Calculated properties

DFT (r2SCAN) run on low-density amorphous InGaZnO4 (4.75 g/cm³), In atom (bonded to 5 O and 1 H; to 5 O without the defect; 2.06 Å from the defect) at interstitial H (charge -1; as H on metal; nearest metals In at 1.9 Å, In at 2.1 Å, In at 2.8 Å, In at 2.8 Å and Zn at 2.9 Å) (remark: such values missed their lab check, which had only other elements; a learned potential made the glass; the structure isn't a minimum in HSE06; usually not the lowest form at this charge) finished: quadrupole coupling C_Q of ¹¹⁵In = 214 MHz, field-gradient asymmetry η = 0.64
LAK on r2SCAN geometries run on amorphous multicomponent oxide with In, Ga and Zn cations in a mole ratio of 10:1:1, In atom (bonded to 6 O; 2.92 Å from the defect) at interstitial H (charge -1; as a hydroxyl; nearest metals In at 2.6 Å, In at 2.7 Å, In at 2.7 Å, In at 2.8 Å and In at 2.9 Å) (remark: such values missed their lab check, which had only other elements; a learned potential made the glass; it may ionize in a larger cell; metals trap two of the electrons, and in HSE06 such forms are almost never as stable as charge +1) finished: quadrupole coupling C_Q of ¹¹⁵In = 282 MHz
DFT (r2SCAN) run on amorphous In-Ga-Zn oxide (In:Ga:Zn = 4:1:1), In atom (bonded to 4 O and 1 H; to 5 O without the defect; 2.06 Å from the defect) at an O vacancy holding two H (charge 0; as two H on metals; the missing O was bonded to 4 In; nearest metals In at 2.2 Å, In at 2.2 Å, In at 2.2 Å, In at 2.3 Å and In at 3.7 Å) (remark: such values missed their lab check, which had only other elements; a learned potential made the glass; includes a lasting rearrangement of the glass) finished: quadrupole coupling C_Q of ¹¹⁵In = 291 MHz, field-gradient asymmetry η = 0.65
LAK on r2SCAN geometries run on indium gallium oxide (amorphous, 3 In per 1 Ga), In atom (bonded to 6 O; 3.93 Å from the defect) at an O vacancy (charge +2; the missing O was bonded to 1 In and 2 Ga; nearest metals Ga at 2.1 Å, In at 2.3 Å, Ga at 2.8 Å, In at 3.4 Å and Ga at 3.4 Å) (remark: such values missed their lab check, which had only other elements; a learned potential made the glass; includes a lasting rearrangement of the glass) finished: quadrupole coupling C_Q of ¹¹⁵In = -264 MHz
DFT (r2SCAN) run on indium gallium oxide (amorphous, 1 In per 1 Ga), In atom (bonded to 4 O; 3.20 Å from the defect) at an O vacancy holding one H (charge +1; as H on metal; the missing O was bonded to 3 In and 1 Ga; nearest metals Ga at 1.9 Å, In at 2.2 Å, In at 2.5 Å, In at 2.8 Å and In at 3.2 Å) (remark: such values missed their lab check, which had only other elements; a learned potential made the glass) finished: quadrupole coupling C_Q of ¹¹⁵In = 271 MHz, field-gradient asymmetry η = 0.52
HSE06 on r2SCAN geometries run on amorphous multicomponent oxide with In, Ga and Zn cations in a mole ratio of 1:1:2, In atom (bonded to 5 O; to 6 O without the defect; 2.46 Å from the defect) at an O vacancy holding one H (charge +1; as H on metal; the missing O was bonded to 2 In and 2 Zn; nearest metals Zn at 1.9 Å, In at 2.1 Å, In at 2.5 Å, Zn at 3.0 Å and Ga at 3.4 Å) (remark: such values missed their lab check, which had only other elements; a learned potential made the glass) finished: quadrupole coupling C_Q of ¹¹⁵In = -265 MHz
DFT (r2SCAN) run on amorphous In2O3 (a-In2O3), In atom (bonded to 6 O; 3.48 Å from the defect) at an O vacancy holding one H (charge +1; as H on metal; the missing O was bonded to 3 In; nearest metals In at 2.1 Å, In at 2.3 Å, In at 3.1 Å, In at 3.7 Å and In at 3.9 Å) (remark: such values missed their lab check, which had only other elements; a learned potential made the glass; includes a lasting rearrangement of the glass) finished: quadrupole coupling C_Q of ¹¹⁵In = -149 MHz, field-gradient asymmetry η = 0.77
HSE06 on r2SCAN geometries run on indium zinc oxide (amorphous, 1 In per 1 Zn), In atom (bonded to 5 O at 2.08 to 2.18 Å), defect-free quenched configuration #2 (remark: such values missed their lab check, which had only other elements; a learned potential made the glass; the sign means little, as η is near 1) finished: quadrupole coupling C_Q of ¹¹⁵In = 192 MHz